Computed values

DFT (PBEsol) gives a neutral aluminum-on-arsenic antisite (AlAs) in CuAu-ordered AlInAs2 (32-atom cell) (remark: doubtful) a net spin moment of the cell of 0.118 μB and a largest spin moment on one atom of 0.009 μB.
PBEsol+U predicts that a neutral sulfur self-interstitial (S(i)) in CrCuS2 [R3m, #160] (28-atom cell) has a net spin moment of the cell of 21 μB and a largest spin moment on one atom of 2.884 μB.
DFT (PBEsol) predicts that a neutral Ge vacancy (site 1 of 3) in Ge3Si3N8 [Pm] (28-atom cell) has a net spin moment of the cell of 4 μB.
r2SCAN meta-GGA gives a substitutional carbon impurity at the nitrogen site (CN) (site 1 of 3) in BaSi6N8 [Imm2, #44] (6.25% C) a net spin moment of the cell of 1 μB and a largest spin moment on one atom of 0.334 μB.
optB86b-vdW gives a substitutional chlorine impurity at the selenium site (ClSe) in MoSSe [P-6m2, #187] (1 in 8) (remark: doubtful) a net spin moment of the cell of 0.000 μB and a largest spin moment on one atom of 0.000 μB.
DFT (PBEsol) predicts that a substitutional sulfur impurity at the iodine site (SI) in a sheet of ZnI2 (1 in 24) has a net spin moment of the cell of 1 μB and a largest spin moment on one atom of 0.377 μB.
vdW-DF-cx predicts that a neutral P vacancy in Ca4PBiO [I4mm] (35-atom cell) (remark: doubtful: a missing or small moment may come from starting with too little spin, or none) has a net spin moment of the cell of 0.000 μB and a largest spin moment on one atom of 0.000 μB.
DFT (PBEsol) predicts that a neutral zinc monovacancy (VZn) in zincite (ZnO) (36-atom cell) (remark: doubtful: the moment doesn't fit the electron count, so bands are partly filled on this k-mesh) has a net spin moment of the cell of 1.816 μB and a largest spin moment on one atom of 0.157 μB.
PBE+D3(BJ) predicts that a substitutional tin impurity at the indium site (SnIn) in InF3 [R-3c, #167] (1 in 8) (remark: doubtful) has a net spin moment of the cell of 0.407 μB and a largest spin moment on one atom of 0.108 μB.
HSEsol gives a substitutional mercury impurity at the indium site (HgIn) in SnIn2CdO6 [P-3m1, #164] (12.5% Hg) (remark: doubtful) a net spin moment of the cell of 1 μB and a largest spin moment on one atom of 0.258 μB.
DFT (PBEsol) predicts that a neutral Al vacancy (site 2 of 2) in ScGaAl2N4 [Pm] (32-atom cell) has a net spin moment of the cell of 3 μB and a largest spin moment on one atom of 0.514 μB.
r2SCAN meta-GGA predicts that a substitutional calcium impurity at the indium site (CaIn) in a sheet of InBiSe3 (under -0.8% of biaxial strain in its plane, 1 in 7) (remark: doubtful) has a net spin moment of the cell of 1 μB.
DFT (PBE) gives a substitutional carbon impurity at the nitrogen site (CN) (site 2 of 2) in orthorhombic MgGeN2 [Pna21, #33] (1 in 16) a net spin moment of the cell of 1 μB and a largest spin moment on one atom of 0.761 μB.
PBE+D3(BJ) predicts that a neutral N vacancy (site 1 of 8) in SiGe5N8 [Pm] (28-atom cell) (remark: doubtful) has a net spin moment of the cell of 0.997 μB.
r2SCAN+rVV10 predicts that a neutral fluorine monovacancy (VF) in α-quartz BeF2 (27-atom cell) has a net spin moment of the cell of 1 μB and a largest spin moment on one atom of 0.049 μB.
DFT (PBEsol) gives O substituting for F (site 1 of 4) in CaPbF4 [P21/m] (6.25% O) a net spin moment of the cell of 1 μB and a largest spin moment on one atom of 0.345 μB.
DFT (PBE) gives a substitutional cerium impurity at the indium site (CeIn) in InYO3 [R3c, #161] (12.5% Ce) a net spin moment of the cell of 1 μB and a largest spin moment on one atom of 1.034 μB.
AM05 predicts that a substitutional nitrogen impurity at the oxygen site (NO) in antiperovskite Li3OCl (1 in 8) has a net spin moment of the cell of 0.998 μB and a largest spin moment on one atom of 0.530 μB.
r2SCAN meta-GGA gives a neutral arsenic monovacancy (VAs) (site 1 of 3) in In5P2As3 [Cm, #8] (30-atom cell) (remark: doubtful) a net spin moment of the cell of 0.109 μB and a largest spin moment on one atom of 0.016 μB.
PBE+D3(BJ) predicts that Ge substituting for Ga in Al3GaO6 [Cm] (1 in 4) has a net spin moment of the cell of 0.926 μB and a largest spin moment on one atom of 0.318 μB.
revTPSS gives Sn substituting for P (site 3 of 3) in In3P2As [Pmm2] (1 in 8) (remark: doubtful: the moment doesn't fit the electron count, so bands are partly filled on this k-mesh) a net spin moment of the cell of 0.638 μB and a largest spin moment on one atom of 0.135 μB.
HSEsol predicts that Pb substituting for In in beta-InSe [P63/mmc] (6.25% Pb) (remark: doubtful) has a net spin moment of the cell of 0.500 μB and a largest spin moment on one atom of 0.059 μB.
DFT (PBEsol) predicts that Ag substituting for Be (site 1 of 3) in Be3ZnTe4 [R3m] (1 in 12) (remark: doubtful) has a net spin moment of the cell of 0.376 μB and a largest spin moment on one atom of 0.041 μB.
DFT (PBEsol) gives a neutral tin monovacancy (VSn) (site 2 of 2) in SnO2 [Cmmm, #65] (under -2.4% of biaxial strain in the (110) plane, 24-atom cell) a net spin moment of the cell of 3.971 μB and a largest spin moment on one atom of 0.414 μB.